Simulation summary

## Rb3CsP2O7 in C2/m
HSE06 results
computed direct band gap: 6.29 eV
computed E_gap with SO coupling: 6.25 eV

## CoP2O6 in C2/c
r2SCAN+U results
mean atoms-in-molecules (AIM) charge on Co: 1.52 e
mean atoms-in-molecules (AIM) charge on P: 3.89 e
mean atoms-in-molecules (AIM) charge on O: -1.55 e

## Li3(SO3)(OH) in P21/m
r2SCAN+rVV10 shifted to the HSE06 gap results
direct optical absorption onset E_onset at 1 μm⁻¹: 6.89 eV
computed absorption onset relative to the band gap: 0.29 eV
direct optical absorption onset E_onset at 10 μm⁻¹: 7.08 eV
coefficient of direct absorption for 589 nm light: 0.00 per μm
η_max of an ideal 0.5 μm thick solar cell (direct transitions only): 0.0 %

## C18H18N2S2 in Cc
r2SCAN + SOC results
SOC-induced valence-band spin splitting: 0.00 meV
spin-orbit-induced spin splitting in the conduction band: 0.00 meV

## TaZnGa2 in I-4m2
r2SCAN results
bare intraband plasma frequency ħω_p: 4.76 eV
energy of the lowest plasmon mode: 16.10 eV
solar absorptance at zero transmittance: 51 %
VLT (10 nm film): 28 %
hyperbolic window width: 0.00 eV
average interband ε₂ between 800 and 2500 nm: 14

## BaAu2Ga in Pnma
r2SCAN results
Ba-5d N(E_F) per eV per Ba atom: 0.32
Au-5d N(E_F) per eV per Au atom: 0.046
Ga-4s N(E_F) per eV per Ga atom: 0.035
Ga-4p N(E_F) per eV per Ga atom: 0.40

## AlInN2 in I-42d
r2SCAN results
rate of change of the band gap with pressure: 27.3 meV/GPa
computed slope of E_g versus the natural logarithm of volume: -4.74 eV
computed volume deformation potential of the minimum direct band gap: -4.74 eV
inverse volume compressibility: 174 GPa

## Cu2Ni4Mo in Cmmm
r2SCAN results
Cu quadrupolar coupling magnitude: 7.61 MHz
maximum copper nuclear quadrupole resonance (NQR) frequency: 3.82 MHz

## Bi4I in C2/m
r2SCAN+rVV10 results
avg. Bader vol. (Bi): 35.3 Å3
avg. Bader vol. (I): 44.9 Å3

## PtRu2Ta3 in Cmmm
r2SCAN results
average interband ε₂ between 800 and 2500 nm: 43

## SnPdAu2 in P4/mmm
r2SCAN results
E_f: -0.15 eV/atom

## Ga2ZnAgLa in I-4m2
r2SCAN results
shear modulus: 44.6 GPa
elastic modulus: 113 GPa
transverse contraction ratio: 0.27
crystal density: 7.38 g cm⁻³
inverse volume compressibility: 81.8 GPa
A_U: 0.27

## NiKAs in C2/m
r2SCAN+rVV10 results
avg. Bader vol. (K): 22.1 Å3
avg. Bader vol. (Ni): 17.9 Å3
avg. Bader vol. (As): 33.4 Å3

## WBi6O12 in R-3
r2SCAN results
O 2p PDOS per atom integrated over occupied states: 5.0
centre of gravity of the occupied O 2p states with respect to the top of the valence band: -2.60 eV

## Pt12Mg3Ge in P4/mmm
r2SCAN results
interband part of Im ε(ω) at a photon energy of 3 eV: 16
interband part of Im ε(ω) at a photon energy of 5 eV: 6.2

## Pt5RhSc4 in C2/m
r2SCAN results
stiffness coefficient c44: 45.9 GPa
stiffness coefficient c55: 56.0 GPa
stiffness coefficient c66: 58.6 GPa
stiffness coefficient c15: 15.3 GPa
stiffness coefficient c25: 19.8 GPa
stiffness coefficient c35: -23.3 GPa

## Zn2BaF7 in P2_1/c
r2SCAN results
E_f: -2.85 eV/atom

## AlSeI in Pca2_1
r2SCAN+rVV10 results
Al–Se nearest-neighbor distance: 2.42 Å
Al–I nearest-neighbor distance: 2.48 Å

## IrNbGe in Pnma
r2SCAN results
Ir–Ge nearest-neighbor distance: 2.45 Å
Nb–Ge nearest-neighbor distance: 2.70 Å

## YRh2Ga3 in Cmcm
r2SCAN results
interband part of Im ε(ω) at a photon energy of 0.5 eV: 38
interband part of Im ε(ω) at a photon energy of 0.75 eV: 44
interband part of Im ε(ω) at a photon energy of 1 eV: 37
interband part of Im ε(ω) at a photon energy of 1.25 eV: 26
interband part of Im ε(ω) at a photon energy of 1.5 eV: 22
interband part of Im ε(ω) at a photon energy of 2 eV: 15

## Au2CaSb in Fm-3m, Mössbauer signal from 197Au nuclei
r2SCAN results
ΔE_Q(Au): 0.00 mm/s

## Tl5At2F3 in C2/m
HSE06 results
computed band gap E_g: 2.20 eV

## LiLaC2O6 in C2/c
r2SCAN results
bulk modulus: 97 GPa

## RhCoZr2 in Pmn2_1
r2SCAN results
ρλ along the worst axis: 29.4 ×10⁻¹⁶ Ω m²